Computed values

a single Mo adatom on Cu(100) | transition-state theory on RPBE with r²SCAN+rVV10's prefactor (remark: the same calculation in r2SCAN+rVV10 missed its lab check on barriers; the prefactor is assumed, and may be tenfold off) | rate per path of the adatom exchange mechanism with a surface-layer atom at 25 °C 3.5 s⁻¹ | rate per path of the adatom exchange mechanism with a surface-layer atom at 100 °C 850 s⁻¹ | rate per path of the adatom exchange mechanism with a surface-layer atom at 250 °C 450000 s⁻¹ | rate per path of the adatom exchange mechanism with a surface-layer atom at 400 °C 1.4e+07 s⁻¹
gaseous Mo(CH3O)Cl3 | ωB97M-V//ωB97X-D3(BJ) | spin multiplicity of the ground state 3
the reactant complex of the gas-phase ligand exchange ScBr3 + SiH2Cl2 → ScBr2Cl + SiH2BrCl, singlet | PBE0-D3(BJ)//ωB97X-D3(BJ) (remark: not checked against measurements) | ΔH_298 with respect to the isolated reactants -69.1 kJ mol⁻¹
amorphous HfO$_{2}$ surface with OH at an areal density of 6.7 nm⁻², surface Hf atom (bonded to 6 O, and to Cl of the adsorbate; 3.1 Å below the adsorbate-free surface's top heavy atom) beside intact adsorbed HfCl4, surface coverage 0.84 nm⁻² | r²SCAN ΔSCF on r²SCAN+rVV10 geometries (remark: its lab check passed, but had no case like this; one small patch, and a learned potential made the glass; its calibration, in a metal, may not carry over; less sure for a transition metal in a compound) | BE(Hf 4f7/2) relative to E$_{vac}$ of the surface prior to adsorption (single-line experimental calibration) 21.09 eV
Σ3 [1$\bar{1}$0] (11$\bar{1}$)/($\bar{1}$$\bar{1}$5) asymmetric tilt boundary in CsCl-type IrAl | DFT (r2SCAN) | largest cavity radius, center to nearest nucleus 2.14 Å
initially bare GaN(10-10), after adsorbing 1.0 HF per nm², 0.99 nm² cell | r²SCAN+rVV10 | E$_{HOMO}$ of the slab's top half (vs. vacuum level) -6.34 eV | lowest empty level of the top half of the slab, measured from vacuum -4.31 eV
dissociation of adsorbed COOH into adsorbed CO$_{2}$ and H on O-precovered Ru(0001) (11.8 O atoms per nm²), surface cell area 1.02 nm² | optB88-vdW//rev-vdW-DF2 (remark: not checked against measurements) | reaction energy relative to isolated adsorbed species, without coadsorbate interactions -0.24 eV
gaseous TiCl(NH2)⁻, anion of: amidochlorotitanium | ωB97M-V//ωB97X-D3(BJ) | ground-state spin multiplicity (2S + 1) 2
NH$_{3}$ on the (110) surface of molybdenum precovered with 12.5 NH species per nm², surface cell area 1.12 nm² | r²SCAN+rVV10//rev-vdW-DF2 (remark: the same calculation in rev-vdW-DF2 missed its lab check on clean surfaces) | adsorption energy (negative values indicate binding) -0.65 eV | change in adsorbate binding energy from the clean surface (positive = weakened, negative = strengthened) 0.56 eV
interstitial O in amorphous Ga-Zn oxide (Ga:Zn = 1:2), at a site where it rests at charge 0 as a peroxide ion, with O bonded to Ga at 1.89 Å, Zn at 1.98 Å, and O bonded to Zn at 1.96 Å, Zn at 1.98 Å | DFT (r2SCAN) (remark: a learned potential made the glass; not checked against measurements, and a related check on crystals missed; one site in one model) | E(0/2-) - E$_{VBM}$ 0.55 eV
gas-phase dissociative ionization e⁻ + PH2(NEtMe) → PH2⁺ + NEtMe + 2 e⁻ | PBE0-D3(BJ)//ωB97X-D3(BJ) (remark: not checked against measurements) | thermodynamic threshold energy at 0 K 12.63 eV
Si-N cleavage reaction in silicon nitride wet etching by aqueous H$_{2}$PO$_{4}$⁻ (model cluster Si(NH$_{2}$)$_{3}$-NHSiH$_{3}$), 3 added explicit waters, c(etchant) = 1 mol/L, along the associative path | LC-ωPBE-D3(BJ)/SMD//B3LYP-D4 (remark: this method missed its lab check; the change with temperature is unreliable; probably overstates the barrier, as another protonated group would leave first; ωB97M-V's Si-N barriers are far below those from measured etch rates) | lg(k/s⁻¹) per bond from Eyring theory at 80 °C and c(etchant) = 1 mol/L 5.2 | lg(k/s⁻¹) per bond from Eyring theory at 160 °C and c(etchant) = 1 mol/L 6.7
a-InGaZnO (In:Ga:Zn = 3:2:1), 24 Ga atoms, defect-free, melt-quenched sample 2 | DFT (r2SCAN) (remark: not checked against measurements; a learned potential made the glass) | mean initial-state Ga 1s BE shift of the 16 atoms with 4 O nearest neighbors (vs. the overall Ga mean) 0.06 eV | mean initial-state Ga 1s BE shift of the 6 atoms with 5 O nearest neighbors (vs. the overall Ga mean) -0.04 eV
tetragonal (P42/nmc) Hf0.5Zr0.5O2 with Gd on 12.5% of the cation sites and compensating vacancies on 3.12% of the O sites, clamped to the polar phase's (001) plane at +2% biaxial strain, in its own lowest orientation, one quasi-random Hf14Zr14Gd4O62 cell | r²SCAN+rVV10 (remark: this method missed its lab check; the tetragonal cell is distorted, and is tetragonal only on average) | mean static dielectric constant at fixed strain 29.7 | static permittivity normal to the film at fixed strain, with its fourfold axis in the film's plane 30.5 | lowest eigenvalue of the clamped static dielectric tensor 24.4 | middle principal static relative permittivity at fixed strain 29.5 | largest principal static dielectric constant at fixed strain 35.3
interstitial H near the interface of HfO2 on Si(001), 0.6 Å into the Si from interface 1, the upper (001) face of Si against HfO2, bonded to 1 O at charge +1, bonded to 1 Hf + 1 Si at charge -1 | DFT (r2SCAN) (remark: one site in one model; shallow levels aren't counted; its depth differs with its charge) | stable charge q for E$_{V}$ ≤ E$_{F}$ ≤ E$_{C}$ of Si 1 e
W(CH$_{3}$)Br adsorbate on W(110) | r²SCAN+rVV10//rev-vdW-DF2 (remark: the same calculation in rev-vdW-DF2 missed its lab check) | formation energy taking W(s), HBr(g), CH$_{4}$(g) and H$_{2}$(g) as the reference states -1.35 eV
C substituting for Si at the (114)[1-10] symmetric tilt grain boundary in C11b WSi2, substituting for Si 1.1 Å from the boundary plane, one solute atom per 0.82 nm² | DFT (r2SCAN) (remark: not checked against measurements; the solute relaxes over 1 Å off that site) | segregation energy E$_{seg}$ (zero: solute substituting in bulk WSi$_{2}$, negative: bound) -1.05 eV
zinc-blende InP (space group F$\bar{4}$3m, No. 216), V$_\text{P}$, minimum-energy configuration at every charge state | DD-r²SCAN | V$_{rel}$ (q = +1, E$_{F}$ = VBM) -8.3 Å3 | relaxation volume for q = +1, E$_{F}$ at the CBM 5.8 Å3 | minimum dE_f/dε over defect orientations for biaxial tensile strain in the (001) plane, q = +1, E$_{F}$ at the VBM 18 meV/% | maximum dE_f/dε over defect orientations for biaxial tensile strain in the (001) plane, q = +1, E$_{F}$ at the VBM 65 meV/% | rate of change of the formation energy with uniaxial-stress tensile strain along [110], q = +1, Fermi energy at the valence band edge, lowest value over orientations -6 meV/% | max ∂E$_{form}$/∂ε for [110] uniaxial stress, tension positive, maximum taken over orientations, charge state q = +1, ε$_{F}$ = VBM 70 meV/%
Si$_{2}$Zr (space group Cmcm, No. 63), Cl$_\text{Si}$, 4c Si position, closest atom Si at 2.60 Å | DFT-PBEsol (remark: not checked against measurements) | relative formation energy of Cl (most stable site = 0) under extreme Zr-rich conditions, at which a native defect forms at no energy cost 0.00 eV | relative formation energy of Cl (most stable site = 0) under extreme Si-rich conditions, at which a native defect forms at no energy cost 0.21 eV | relative formation energy of Cl (most stable site = 0) at chemical potentials midway between the two limits 0.00 eV
α-quartz SiO2 (space group P3221), interstitial N, net spin 1 μB at charge 0 and 0 μB at charge -1 | DFT (r2SCAN) (remark: such values missed their lab check) | E(q = 0, R$_{eq}$ of q = -1) − E(q = 0, R$_{eq}$ of q = 0) 2.36 eV | S$_{HR}$ in charge state 0, from the geometry of charge state -1 87 | effective vibrational energy ħΩ of the charge 0 state along the 0/-1 configuration coordinate 24 meV | E(q = -1, R$_{eq}$ of q = 0) − E(q = -1, R$_{eq}$ of q = -1) 2.00 eV | S$_{HR}$ in charge state -1, from the geometry of charge state 0 52 | effective vibrational energy ħΩ of the charge -1 state along the 0/-1 configuration coordinate 34 meV
aqueous cleavage of the B-O bond of B(OH)2-OPO(OH)2 (a cluster model of borophosphosilicate glass) by water, 3 additional explicit water molecules, pure water, associative mechanism | DLPNO-CCSD(T)/CBS//B3LYP-D4 plus ωB97M-V/SMD solvation (remark: this method missed its lab check) | ΔG$_{RC}$ relative to isolated reactants (T = 25 °C) -7.4 kJ mol⁻¹ | ΔG‡(TS1) vs. separated reactants (B–O formation, 25 °C) 15.2 kJ mol⁻¹ | free energy of intermediate 1 (adduct) at 25 °C with respect to the separated reactants 8.3 kJ mol⁻¹ | G$_{rel}$ of intermediate 2 (adduct, 25 °C, reference: reactants at infinite separation) 13.5 kJ mol⁻¹ | free energy at 25 °C of the third activated complex (cleavage of the B-O bond) with the separated reactants taken as zero 15.0 kJ mol⁻¹ | relative Gibbs energy of the post-reaction complex (25 °C, separated reactants as zero) -22.8 kJ mol⁻¹
a-Si$_{3}$N$_{4}$ surface bearing 4.3 NH$_{2}$ groups and 4.3 NH groups per nm², HfCl4 adsorbed on a full inhibitor layer of dichlorodimethylsilane (bound by SiMe2Cl2 + H* → SiC2H6Cl* + HCl; 2.6 per nm²), less one molecule per cell,, 1.16 nm² supercell | HSE06-D3(BJ)//r²SCAN+rVV10 (remark: not checked against measurements; one patch of a glass that a learned potential made; the slab has a lower form) | energy change on adsorption of the intact molecule (negative if bound) -1.93 eV
gaseous SiOF2, name: difluorooxosilicon | ωB97X-D3(BJ) | charge on the Si atom from Hirshfeld population analysis (HPA) 0.76 e | charge on the O atom from Hirshfeld population analysis (HPA) -0.45 e | charge on each fluorine atom by Hirshfeld partitioning -0.15 e
N at an interstitial site of the (112)[1$\bar{1}$0] STGB in θ-CuAl$_{2}$, boundary loaded with 1.21 solute atoms per nm² | RPBE (remark: not checked against measurements; may include another fault beside the boundary; a lower structure may exist; the solute's site lies off the boundary plane) | E$_{seg}$ at the most stable site vs. the same site type in bulk CuAl$_{2}$ (negative if bound) 0.01 eV